Computed values

crystal	symmetry	theory	58.4 nm reflectivity calculated with time-dependent DFT [%]	30.4 nm reflectivity calculated with time-dependent DFT [%]	inverse absorption coefficient α⁻¹ at 58.4 nm from time-dependent density functional theory [nm]	inverse absorption coefficient α⁻¹ at 30.4 nm from time-dependent density functional theory [nm]
tetragonal spinel CoV2O4	-	DFT (LDA)	9.6	1.1	7.9	12.7
HfPd	Pnma	DFT (LDA)	7.6	3.05	10.1	8.1
LaAu	Pnma	DFT (LDA)	6.5	1.11	8.5	19.4